First-principles data

Si(100)-(2×1):H with H–Si–Si–H dimers, surface Si atom (bonded to H and 2 Si, and to S of the adsorbate; 0.1 Å above the adsorbate-free surface's top heavy atom) beside reacted COS (inserted into a surface Si-Si bond), 0.85 nm⁻² coverage by r2SCAN on r2SCAN+rVV10 geometries (remark: other products may be lower) -> net Bader charge of the silicon atom in the ground state 1.18 e, net Bader charge of the core-ionized silicon atom, core-hole charge included -0.08 e
β-Si3N4(0001) with 6.0 NH2 and 6.0 NH per nm², surface Si atom (bonded to 3 N, and to O of the adsorbate; 1.5 Å below the adsorbate-free surface's top heavy atom) beside reacted O3 (split into O2 (on Si) and H2NO (with NH2 from the slab, with no bond to the surface)), coverage 0.67 per nm² by r2SCAN on r2SCAN+rVV10 geometries (remark: other products may be lower) -> net Bader charge of the silicon atom in the ground state 3.10 e, net Bader charge of the core-ionized silicon atom, core-hole charge included 3.12 e
SiO2 (amorphous, 4.1 surface OH per nm²), surface Si atom (bonded to H and 3 O; 3.5 Å below the adsorbate-free surface's top heavy atom) beside reacted BH3 (split into BH2 (on O) and H (on Si)), 0.69 nm⁻² coverage by r2SCAN on r2SCAN+rVV10 geometries (remark: one small patch, and a learned potential made the glass; the surface is metastable, as it has a lower form; other products may be lower) -> net Bader charge of the silicon atom in the ground state 3.10 e, net Bader charge of the core-ionized silicon atom, core-hole charge included 3.06 e
clean RuAl(110) surface, Si atom (in C6H15NSi; bonded to H and N, and to 2 Ru and Al of the surface) of reacted SiH3(NiPr2) (split into C6H15NSi (on Al and Ru) and 2 × H (on Ru)), 1.00 nm⁻² coverage by r2SCAN on r2SCAN+rVV10 geometries (remark: other products may be lower) -> net Bader charge of the silicon atom in the ground state 1.80 e, net Bader charge of the core-ionized silicon atom, core-hole charge included 0.81 e, adsorbate's uptake of Bader electrons in response to core ionisation (overstates the charge transfer) 1.53
clean C54-TiSi2(001), Si atom (in Cl2Si2; bonded to Cl and Si, and to 2 Si and 2 Ti of the surface; one of 2 alike) of reacted Si2Cl6 (split into Cl2Si2 (on Si and Ti), 3 × Cl (on Ti) and Cl (on Si and Ti)), 0.64 nm⁻² coverage by r2SCAN on r2SCAN+rVV10 geometries (remark: the thin slab distorts; the surface is metastable, as it has a lower form; other products may be lower) -> net Bader charge of the silicon atom in the ground state 0.37 e, net Bader charge of the core-ionized silicon atom, core-hole charge included -0.51 e, adsorbate's uptake of Bader electrons in response to core ionisation (overstates the charge transfer) 1.34, CLS_max − CLS_min for Si 2p3/2 over like atoms (initial state) 0.08 eV
4H-SiC, vacancy–boron defect pair (V_Si–B_C), 4H polytype, charge -3, on the Si site with 4 C at 1.88 to 1.89 Å and the C site with 4 Si at 1.88 to 1.90 Å, atom: Si with 3 C at 1.87 to 1.91 Å and 1 B at 1.95 Å, 1.9 Å from the defect by DFT (r2SCAN) -> net Bader charge on Si in the ground state 2.55 e, Bader charge difference Δq of Si (defective minus pristine crystal) -0.18 e
bare NiSi(010), in the setting Pnma, whose b is the shortest axis, Si atom (in SiH2; bonded to 2 H, and to 2 Si of the surface) of reacted SiH2I2 (split into SiH2 (on Ni and Si), I (on Ni) and I (on Si)), coverage 0.89 per nm² by r2SCAN on r2SCAN+rVV10 geometries (remark: the thin slab distorts; the surface is metastable, as it has a lower form; other products may be lower) -> net Bader charge of the silicon atom in the ground state 1.17 e, net Bader charge of the core-ionized silicon atom, core-hole charge included 0.00 e, adsorbate's uptake of Bader electrons in response to core ionisation (overstates the charge transfer) 1.51
bare CoSi2(111) slab whose topmost trilayer is Si–Co–Si, surface Si atom (bonded to 3 Co and 3 Si, and to Cl of the adsorbate; 0.1 Å below the adsorbate-free surface's top heavy atom) beside reacted Cl2 (split into 2 × Cl (on Co and Si)), 0.91 nm⁻² coverage by r2SCAN on r2SCAN+rVV10 geometries (remark: other products may be lower) -> net Bader charge of the silicon atom in the ground state 0.96 e, net Bader charge of the core-ionized silicon atom, core-hole charge included -0.01 e
Ru(0001) with one hcp-bound O atom per four top-layer Ru atoms (2×2 periodicity), Si atom (bonded to 2 H and 2 Cl) of intact adsorbed SiH2Cl2, 0.99 nm⁻² coverage by r2SCAN on r2SCAN+rVV10 geometries (remark: at best metastable, as a reacted form is lower) -> net Bader charge of the silicon atom in the ground state 2.71 e, net Bader charge of the core-ionized silicon atom, core-hole charge included 1.75 e, adsorbate's uptake of Bader electrons in response to core ionisation (overstates the charge transfer) 0.60
sinoite (Si2N2O), oxygen vacancy, charge state -2 by DFT (r2SCAN) (remark: the vacancy's electrons may be shared out unevenly) -> Bader effective charge of an individual Si atom at a distance of 3.0 Å from the defect center 2.72 e, Bader effective charge of an individual Si atom at a distance of 3.3 Å from the defect center 3.10 e, Bader effective charge of an individual O atom at a distance of 3.4 Å from the defect center -1.64 e, Bader effective charge of an individual N atom at a distance of 3.6 Å from the defect center -2.32 e, average net Bader charge of 3 silicon atoms at a distance of 3.6 Å from the defect centre 3.12 e, Bader effective charge of an individual O atom at a distance of 3.6 Å from the defect center -1.66 e
Si0.5Ge0.5(100)-(2×1) slab whose dimer atoms each carry one H, surface Si atom (bonded to 2 Ge, and to 2 F of the adsorbate; level with the adsorbate-free surface's top heavy atom) beside reacted F2 (split into 2 × F (on Si)), 0.82 nm⁻² coverage by r2SCAN on r2SCAN+rVV10 geometries (remark: one random arrangement of the alloy; other products may be lower) -> net Bader charge of the silicon atom in the ground state 1.81 e, net Bader charge of the core-ionized silicon atom, core-hole charge included 1.37 e
Mo(110), with half a layer of O in threefold hollows (2×1), Si atom (in SiH3; bonded to 3 H, and to O of the surface) of reacted SiH4 (split into SiH3 (on O) and H (on Mo)), coverage 0.89 per nm² by r2SCAN on r2SCAN+rVV10 geometries (remark: other products may be lower) -> net Bader charge of the silicon atom in the ground state 2.75 e, net Bader charge of the core-ionized silicon atom, core-hole charge included 2.03 e, adsorbate's uptake of Bader electrons in response to core ionisation (overstates the charge transfer) 0.52
Nb [Im-3m, no. 229], vacancy-mediated silicon diffusion, Nb-site substitutional–vacancy pair, vacancy also on the Nb site by DFT (r2SCAN) -> net Bader charge of the Si atom in the transition state -0.98 e, m_Si at the TS 0.0 μB, transition-state relaxation volume -11.4 Å³, closest Si-Nb contact in the saddle-point configuration 2.72 Å
hydroxylated α-Al2O3(0001), with 15.3 bridging OH per nm², Si atom (bonded to 2 Cl, and to O of the surface) of intact adsorbed SiCl2, coverage 0.73 per nm² by r2SCAN on r2SCAN+rVV10 geometries -> net Bader charge of the silicon atom in the ground state 1.59 e, net Bader charge of the core-ionized silicon atom, core-hole charge included 1.51 e, adsorbate's uptake of Bader electrons in response to core ionisation (overstates the charge transfer) 0.34